Task: estimate the HSE result for hafnium incorporated on the aluminum sublattice in B2 CoAl in Pm$\bar{3}$m, #221 (3.7% Hf).
Answer: density of states within about 0.4 eV of the Fermi level 0.294 states/eV per atom

Task: estimate the r²SCAN+D3(BJ) result for TiSn$_4$S$_5$Se$_5$ in Cm, #8.
Answer: mean electron mass 1.75 m_e

Task: estimate the LDA result for rhodium incorporated on the silicon sublattice (site 2 of 2) in SiSe$_2$ in P2$_1$/c, #14 (1 in 8) (remark: doubtful: it includes the strain energy of another functional's geometry).
Answer: substitution energy 1.61 eV

Q: What does HSE06+D3 give for In$_5$Ga$_3$Te$_2$Se$_6$ in Cm, #8?
A: The computed band gap is 1.31 eV.